We ran HLE17 on a (110) slab of intermetallic HfZrRuRh (F-43m, cubic) (6.9 Å thick) and found that its work function is 4.51 eV.
We ran DFT (PBEsol) on a (0001) slab of intermetallic Ca2IrZn6 (P-3m1, trigonal) (17.9 Å thick) and found that its work function is 4.18 eV.
When a (010) slab of MoCrY2CSi2 (Cm, monoclinic) (7.4 Å thick) is calculated with DFT (PBEsol), the work function is 3.86 eV.
When a (100) slab of intermetallic Zr4CoNi (I422, tetragonal) (6.3 Å thick) is calculated with DFT (r2SCAN), the work function is 2.93 eV.
When a (001) film of SrPd5Bi2 (about 12 Å thick (on the ordered crystal's own axes), with As for the outermost Bi) is calculated with SCAN+rVV10, the work function is 4.87 eV.
When a (0001) slab of Ga2PAs (R-3m, rhombohedral) (13.0 Å thick) is calculated with MS-B86bl, the work function is 3.97 eV.
We ran DFT (r2SCAN) on the (11-20) surface of FeIr2 (P-3m1) (4.0 Å film) and found that its work function is 4.77 eV.
We ran DFT (LDA) on the (10-10) surface of Y3CBi (P63/mmc) (17.5 Å film) and found that its work function is 3.08 eV.
When a (010) slab of InPd4Sb3 (indium palladium antimonide) (Imm2, orthorhombic) (11.2 Å thick) is calculated with hybrid DFT (HSE06) (remark: doubtful: the cells may differ in a second way, such as a distortion that only some of them made, so their differences needn't come from the stated change), the work function is 5.05 eV.
We ran hybrid DFT (HSE06) on the (001) surface of BaIr4In6 (I-42m) (9.9 Å film) and found that its work function is 3.92 eV.
When a (11-20)-oriented film of intermetallic Sc4Pt2CuZn (film thickness ~9 Å, {110}-oriented with respect to the parent cubic axes, Ni in place of the outermost Cu) is calculated with DFT (PBEsol), the work function is 3.60 eV.
We ran DFT (LDA) on the (110) surface of Zr5RhZn4 (P4/mmm) (9.4 Å film) and found that its work function is 3.72 eV.
When a (100) slab of ScCo4Sb2 (scandium cobalt antimonide) (P4_2/mnm, tetragonal) (10.9 Å thick) is calculated with DFT (PBEsol), the work function is 4.59 eV.
We ran r2SCAN+SOC on a (100) slab of intermetallic TiPt8 (I4/mmm, tetragonal) (16.6 Å thick) and found that its work function is 5.22 eV.
When a (100) slab of CaAu2Si2 (calcium gold silicide) (I4/mmm, tetragonal) (12.9 Å thick) is calculated with PBEsol+D3(BJ), the work function is 4.31 eV.
We ran SOGGA on the (001) surface of Ir2RhAl8 (Immm) (17.1 Å film) and found that its work function is 4.66 eV.